Simulation summary

We ran HSE06 on r2SCAN+rVV10 geometries on vacancy-compensated Mg-doped Pca2₁ Hf0.5Zr0.5O2, Mg on 3.12% of cation sites and vacancies on 1.56% of O sites (in-plane cell vectors of the polar phase's (001) plane scaled by -2% biaxial strain, own orientation of lowest energy, one special quasi-random Zr16Hf15MgO63 cell) (remark: not checked against measurements) and found that its ΔE relative to the polar Pca2_1 film is -28.2 meV per formula unit.
When the tetragonal polymorph of Hf0.5Zr0.5O2 (P42/nmc) with germanium replacing 6.25% of the host cations (in-plane cell vectors of the polar phase's (111) plane scaled by +1% biaxial strain, own orientation of lowest energy, one special quasi-random Hf15Zr15Ge2O64 cell) is calculated with DFT-PBEsol (remark: the same calculation in r2SCAN+rVV10 missed its lab check; the tetragonal cell is distorted, and is tetragonal only on average), the ΔE relative to the polar Pca2_1 film is 4.4 meV per formula unit.
We ran r2SCAN+rVV10 on vacancy-compensated Sr-doped Pca2₁ HfO2, Sr on 3.12% of cation sites and vacancies on 1.56% of O sites (in-plane cell vectors of the polar phase's (111) plane scaled by -2% biaxial strain, own orientation of lowest energy, one special quasi-random Hf31SrO63 cell) (remark: not checked against measurements) and found that its ΔE relative to the polar Pca2_1 film is 0.0 meV per formula unit.
We ran DFT (LDA) on the orthorhombic antipolar polymorph of Hf0.5Zr0.5O2 with Pbca symmetry (in-plane cell vectors of the polar phase's (111) plane scaled by -1% biaxial strain, own orientation of lowest energy, one special quasi-random Hf16Zr16O64 cell) (remark: not checked against measurements) and found that its ΔE relative to the polar Pca2_1 film is -18.5 meV per formula unit.
When Si-doped monoclinic ZrO2 (P21/c) with 6.25% of cation sites substituted (in-plane cell vectors of the polar phase's (001) plane scaled by -2% biaxial strain, own orientation of lowest energy, one special quasi-random Zr30Si2O64 cell) is calculated with DFT-r2SCAN (remark: not checked against measurements; the monoclinic phase is strongly distorted), the ΔE relative to the polar Pca2_1 film is -40.1 meV per formula unit.
When ZrO2:(Y,Ta) in the polar Pca2₁ phase, on 6.25% and 6.25% of cation sites respectively (in-plane cell vectors of the polar phase's (001) plane scaled by +2% biaxial strain, own orientation of lowest energy, one special quasi-random Zr28Y2Ta2O64 cell) is calculated with DFT (LDA) (remark: not checked against measurements), the ΔE relative to the polar Pca2_1 film is -9.5 meV per formula unit.
When the tetragonal polymorph of Hf0.5Zr0.5O2 (P42/nmc) with titanium replacing 6.25% of the host cations (in-plane cell vectors of the polar phase's (001) plane scaled by 0% biaxial strain, own orientation of lowest energy, one special quasi-random Hf15Zr15Ti2O64 cell) is calculated with DFT-PBEsol (remark: the same calculation in r2SCAN+rVV10 missed its lab check), the ΔE relative to the polar Pca2_1 film is 40.1 meV per formula unit.
When aluminum-doped ZrO2, antipolar orthorhombic phase (Pbca), 6.25% of cation sites doped, 1.56% of oxygen sites vacant as compensation (in-plane cell vectors of the polar phase's (001) plane scaled by 0% biaxial strain, own orientation of lowest energy, one special quasi-random Zr30Al2O63 cell) is calculated with r2SCAN+rVV10 (remark: not checked against measurements), the ΔE relative to the polar Pca2_1 film is 9.1 meV per formula unit.
We ran DFT-PBEsol on gallium-doped Hf0.5Zr0.5O2, monoclinic P21/c polymorph, 6.25% cation-site substitution, 1.56% of O sites vacant as compensation (in-plane cell vectors of the polar phase's (111) plane scaled by -1% biaxial strain, own orientation of lowest energy, one special quasi-random Hf15Zr15Ga2O63 cell) (remark: not checked against measurements; the monoclinic phase is strongly distorted) and found that its ΔE relative to the polar Pca2_1 film is -1.1 meV per formula unit.
We ran r2SCAN+rVV10 on barium-doped HfO2, monoclinic P21/c polymorph, 3.12% cation-site substitution, 1.56% of O sites vacant as compensation (in-plane cell vectors of the polar phase's (111) plane scaled by +3% biaxial strain, own orientation of lowest energy, one special quasi-random Hf31BaO63 cell) (remark: not checked against measurements) and found that its ΔE relative to the polar Pca2_1 film is -45.7 meV per formula unit.
We ran HSE06 on r2SCAN+rVV10 geometries on antipolar orthorhombic (Pbca) Hf0.5Zr0.5O2 with Si on 6.25% of the cation sites (clamped to the polar phase's (001) plane at -2% biaxial strain, in its own lowest orientation, one quasi-random Hf15Zr15Si2O64 cell) (remark: not checked against measurements) and found that its ΔE relative to the polar Pca2_1 film is -0.3 meV per formula unit.
When strontium-doped ZrO2, antipolar orthorhombic phase (Pbca), 3.12% of cation sites doped, 1.56% of oxygen sites vacant as compensation (in-plane cell vectors of the polar phase's (111) plane scaled by +3% biaxial strain, own orientation of lowest energy, one special quasi-random Zr31SrO63 cell) is calculated with DFT-r2SCAN (remark: not checked against measurements), the ΔE relative to the polar Pca2_1 film is 8.5 meV per formula unit.